Simulation summary

With r2SCAN ΔSCF on r2SCAN+rVV10 geometries, we obtain for a surface Ge atom (bonded to 3 Ge, and to I of the adsorbate; 0.6 Å below the adsorbate-free surface's top heavy atom; one of 3 alike) beside intact adsorbed HfI4 on clean Ge(100)-p(2×2) surface with asymmetric dimers (surface coverage 0.78 nm⁻²) (remark: its lab check passed, but had no case like this; a 3p hole stands in for the 3d one) an EB(Ge 3d5/2) (adsorbate-free surface E_vac = 0, calibrated to one experimental line) of 34.04 eV, a ΔBE(Ge 3d5/2) vs. the substrate peak of 0.25 eV, a Ge 3d5/2 BE shift from the substrate line (initial-state part only) of 0.33 eV and a ΔBE_final(Ge 3d5/2) vs. substrate peak of -0.08 eV.